Simulation summary

formula; system; method; remark; ETS − E(gas-phase reactant) [eV]
dissociation of adsorbed HCOOH into HCOO* and H* on Ru(0001) bearing 1.3 1,5-cyclooctadiene per nm²; 1.59 nm² cell, cod: 1,5-cyclooctadiene; rev-vdW-DF2; "this method missed its lab check on clean surfaces' barriers; any barrier to entering the layer is left out"; -0.57
the reaction Ir(CH2CHCH2)(CO)3* → Ir(CH2CHCH)(CO)3* + H* on Ir(111); -; RPBE//rev-vdW-DF2; "the barrier may be far too high, as the path may not begin at the reactant's lowest pose; it probably has a faster way to split"; -0.97